Computed values

1. Cd2Ge2AsP3 (C2), uniaxial strain ∥ [100]: +1%: r²SCAN volume per atom 23.2 A^3/atom
2. In3Au2 (P-3m1): LDA lowest optical-branch frequency at the BZ center (negative for an imaginary mode) 48.91 cm-1